[r2SCAN and r2SCAN+rVV10] tetragonal Ag2MgGeSe4 [I-4, No. 82]: frequency of the highest polar LO mode = 306 1/cm